Formula, Space group, Case, Functional, Remark, Result
TaNO, C2/m, -, GGA-PBE, -, shortest N nearest-neighbour distance 1.921 Å; longest N–neighbour distance in the first coordination sphere 2.224 Å
monoclinic Al2InN3, "Cm, monoclinic", -, GGA-PBEsol, -, shortest N nearest-neighbour distance 1.842 Å; longest N–neighbour distance in the first coordination sphere 2.155 Å
monoclinic Ge2N8SiSn3, "C2/m, monoclinic", -, GGA-PBEsol, -, shortest N nearest-neighbour distance 1.936 Å; longest N–neighbour distance in the first coordination sphere 2.136 Å
monoclinic AsB3GaN3, "Cm, monoclinic", -, rev-vdW-DF2, -, shortest N nearest-neighbour distance 1.426 Å; longest N–neighbour distance in the first coordination sphere 1.583 Å
Ge3Si3N8, C2, -, GGA-PBEsol, -, shortest N nearest-neighbour distance 1.733 Å; longest N–neighbour distance in the first coordination sphere 1.864 Å
monoclinic N5Sc3Y2, "C2/m, monoclinic", -, GGA-PBEsol, -, shortest N nearest-neighbour distance 2.244 Å; longest N–neighbour distance in the first coordination sphere 2.402 Å
monoclinic AlInN3Sc, "C2/m, monoclinic", -, DFT-LDA, -, shortest N nearest-neighbour distance 2.022 Å; longest N–neighbour distance in the first coordination sphere 2.358 Å
InAl5N6, Cm, -, GGA-PBEsol, -, shortest N nearest-neighbour distance 1.844 Å; longest N–neighbour distance in the first coordination sphere 2.145 Å
Hf2Ti3Mo3N8, Pm, -, GGA-PBE, -, shortest N nearest-neighbour distance 2.074 Å; longest N–neighbour distance in the first coordination sphere 2.545 Å
monoclinic ordered In0.75Ga0.25N, "Pm, monoclinic", -, GGA-PBE, -, shortest N nearest-neighbour distance 1.972 Å; longest N–neighbour distance in the first coordination sphere 2.227 Å
MgGeN2, P3m1, -2.25% biaxial strain in the (0001) plane, GGA-PBEsol, doubtful, shortest N nearest-neighbour distance 1.767 Å
monoclinic InN2Y, "P21/m, monoclinic", -, r²SCAN, -, shortest N nearest-neighbour distance 2.302 Å; longest N–neighbour distance in the first coordination sphere 2.473 Å
monoclinic Al2GaIn3N6, "Cm, monoclinic", -, GGA-PBEsol, -, shortest N nearest-neighbour distance 1.869 Å; longest N–neighbour distance in the first coordination sphere 2.177 Å
monoclinic Al2GaN3, "Pm, monoclinic", -, GGA-PBE, -, shortest N nearest-neighbour distance 1.898 Å; longest N–neighbour distance in the first coordination sphere 1.972 Å
monoclinic ordered Al0.25In0.75N, "Cm, monoclinic", -, r²SCAN, -, shortest N nearest-neighbour distance 1.909 Å; longest N–neighbour distance in the first coordination sphere 2.223 Å
rhombohedral ZnGeN2 (zinc germanium nitride), "R3m, rhombohedral", external pressure of 2.5 GPa, GGA-PBEsol, doubtful, shortest N nearest-neighbour distance 1.774 Å
monoclinic AlGa5N6, "Cm, monoclinic", -, GGA-PBE, -, shortest N nearest-neighbour distance 1.905 Å; longest N–neighbour distance in the first coordination sphere 1.990 Å
monoclinic Al3N8Sc3Y2, "Cm, monoclinic", -, r²SCAN, -, shortest N nearest-neighbour distance 1.927 Å; longest N–neighbour distance in the first coordination sphere 2.402 Å
monoclinic Al2N6Sc3Y, "C2, monoclinic", -, GGA-PBE, -, shortest N nearest-neighbour distance 2.047 Å; longest N–neighbour distance in the first coordination sphere 2.342 Å
Y2Sc3AlN6, C2/m, -, GGA-PBE, -, shortest N nearest-neighbour distance 2.163 Å; longest N–neighbour distance in the first coordination sphere 2.405 Å
monoclinic CN4Nb4Ti, "C2/m, monoclinic", -, r²SCAN, -, shortest N nearest-neighbour distance 2.132 Å; longest N–neighbour distance in the first coordination sphere 2.262 Å
monoclinic Hf2MoN4W, "C2/m, monoclinic", -, r²SCAN, -, shortest N nearest-neighbour distance 2.204 Å; longest N–neighbour distance in the first coordination sphere 2.262 Å
Ga3AlN4, Cm, -, GGA-PBE, -, shortest N nearest-neighbour distance 1.904 Å; longest N–neighbour distance in the first coordination sphere 1.989 Å
tetragonal HfN5Nb2Ta2, "I4mm, tetragonal", "(001) in-plane biaxial strain of +1.5%, no out-of-plane cell relaxation", GGA-PBEsol, doubtful, shortest N nearest-neighbour distance 2.148 Å
monoclinic N6Ti5Zr, "C2/m, monoclinic", -, GGA-PBEsol, -, shortest N nearest-neighbour distance 2.066 Å; longest N–neighbour distance in the first coordination sphere 2.194 Å